First-principles data

Q: What does LDA give for the (100) surface of Au3Cu in I4/mmm (4.0 Å film)?
A: The calculated band gap is 0.00 eV.
Measurements on bulk Au3Cu (ordered L1_2, Pm-3m) find a band gap of 0 eV (metallic, no gap).

Q: What does HSE06 give for tetragonal Fr5AuBr4 in I4/mmm?
A: The calculated band gap is 3.01 eV.

Task: estimate the HSE06 result for tetragonal MgIn4Ga4 in I4/mmm.
Answer: calculated band gap 0.00 eV

Task: estimate the LDA result for tetragonal IrNiCu2(1 1 0) surface in P4mm (t_film = 7.4 Å).
Answer: calculated band gap 0.00 eV

Task: estimate the HISS result for Sr2IrGa2 in C2/m.
Answer: calculated band gap 0.00 eV

Task: estimate the HSE12s result for monoclinic Tl6SePo2(0 0 1) surface in C2/m (t_film = 8.2 Å).
Answer: calculated band gap 0.20 eV

Q: What does HSEsol give for the (101) surface of La2PdO2 in I4/mmm (11.3 Å film) (remark: doubtful: the gap is so narrow that the bands may be crossed or inverted)?
A: The calculated band gap is 0.04 eV.

Task: estimate the HSE06 result for a (10-10) slab of Ca2Au6Sb (~11 Å thick, indexed on the ordered crystal's axes, outermost Au replaced by Cu).
Answer: calculated band gap 0.00 eV

Q: What does HSE06 give for hexagonal Zr6VGa2 in P-62m?
A: The calculated band gap is 0.00 eV.

Task: estimate the HSE06 result for tetragonal TaPt2(1 1 0) surface in I4/mmm (t_film = 9.5 Å).
Answer: calculated band gap 0.00 eV

Q: What does HSE06 give for orthorhombic TiV6Mo5(0 1 0) surface in Cmmm (t_film = 12.9 Å)?
A: The calculated band gap is 0.00 eV.

Q: What does r2SCAN give for rhombohedral ZrNb2CrC4(11-20) surface in R3m (t_film = 6.3 Å) (remark: doubtful)?
A: The calculated band gap is 0.00 eV.

Q: What does LDA give for tetragonal Ti3MoCu2(1 1 0) surface in P4/mmm (t_film = 8.9 Å)?
A: The calculated band gap is 0.00 eV.

Q: What does HISS give for orthorhombic Sc2ZrCoCu2Al3(0 1 0) surface in Amm2 (t_film = 11.3 Å)?
A: The calculated band gap is 0.00 eV.

Q: What does mTASK give for MgCdHg2Se4 in P-1?
A: The calculated band gap is 2.27 eV.

Q: What does HISS give for tetragonal Nb2VAu(1 1 0) surface in P4/mmm (t_film = 9.1 Å)?
A: The calculated band gap is 0.00 eV.